Task: estimate the HSE06 hybrid DFT result for a V_N–2H complex near the interface of SiO₂ on the polar GaN faces (1.3 Å from the SiO₂/Ga-face GaN(0001) interface (interface 1), on the GaN side) (remark: one site in one model; a metastable level; the passivant doesn't stay bonded at the defect; the defect moves or rebonds away from this site; includes a wider rearrangement of the stack; its depth differs with its charge; this method missed its lab check).
Answer: transition level above valence band of GaN (+5/+4) 1.47 eV, transition level above valence band of GaN (+4/+3) 1.30 eV, transition level above valence band of GaN (+3/+2) 1.71 eV and transition level above valence band of GaN (+2/+1) 0.93 eV

Task: estimate the HSE06 hybrid DFT result for an N vacancy with added O near the interface of Si₃N₄ on the polar faces of GaN (1.4 Å from the Si₃N₄/Ga-face GaN(0001) interface (interface 1), on the GaN side) (remark: one site in one model; one charge is only metastable; this method missed its lab check).
Answer: transition level above valence band of GaN (+1/-1) 3.79 eV